## 5-cation-layer free-standing R3 HfO2(111) slab, indexed on a 5.1 × 5.1 × 5.1 Å cell, with 2 H2O taken up on each face per 44 Å² cell, faces named by its polarization as cut
r2SCAN on r2SCAN+rVV10 geometries results
remark: not checked against measurements; the film left that phase as it relaxed, and what it became depends on the search; sensitive to the arrangement of H
vacuum level on the side the polarization points toward minus that on the opposite side: 0.00 eV

## unsupported 6-cation-layer (001) slab cleaved from ferroelectric o-ZrO2 (Pca21), polar axis c, at +1.5% biaxial strain, with 1 × (OH⁻ added on the positive face and H⁺ added on the negative face) per 27 Å² cell
LDA on r2SCAN+rVV10 geometries results
remark: not checked against measurements; sensitive to the arrangement of H
vacuum level on the side the polarization points toward minus that on the opposite side: 0.23 eV

## unsupported 2-cation-layer (111) slab cleaved from ferroelectric o-Hf0.5Zr0.5O2 (Pca21), polar axis c, Hf and Zr in alternate planes, with 4 × (O replaced by 2 F) on each face per 45 Å² cell
LDA on r2SCAN+rVV10 geometries results
remark: not checked against measurements; it may have no barrier to the lower form; only metastable
vacuum level on the side the polarization points toward minus that on the opposite side: -0.37 eV